First-principles data

We ran HISS on the H(i)-C(O) complex in monoclinic hafnia in P21/c (on the O site with 3 Hf neighbours at a mean 2.08 Å, net spin 0 μB at charge +3 and 1 μB at charge +2, in a metastable form at charge +2) (remark: it has rearranged away from the named sites; one charge is never the lowest (negative U); from an extrapolated curve; such barriers missed their lab check, and real ones can be far lower) and found that its classical electron-capture energy barrier from the crossing of the configuration-coordinate curves, initial charge +3 is 0.02 eV.